Calculated properties

formula	symmetry	system	method	remark	result
defect spinel Zn$_{2}$Ti$_{3}$O$_{8}$	-	V$_\text{O}$ migration, ion charge: -2, path: the easiest	HSE06 on a learned potential's paths	-	migration barrier 0.84 eV
K$_{2}$ZrGe$_{2}$O$_{7}$	C2/c	point defect Al$_\text{Zr}$, Δμ at the growth limit of lowest defect ΔH$_{f}$	r2SCAN with HSE06 band edges	-	formation energy with Fermi level at valence band top (charge +1) 1.63 eV; formation energy with Fermi level at valence band top (charge 0) 1.84 eV; formation energy with Fermi level at valence band top (charge -1) 3.94 eV
SbOF$_{3}$	P$\bar{1}$	point defect F$_\text{i}$	r2SCAN+rVV10 with HSE06 band edges	-	zero phonon line (electron capture at charge 0) 2.88 eV; relaxation energy (electron capture at charge 0) 2.56 eV
α-Al2O3	R-3c	N on O's site next to N on O's site	HSE06	N_O–N_O(+4) may not be converged; the host may rearrange around N_O–N_O(+4)	net spin moment (charge +4) 0 μB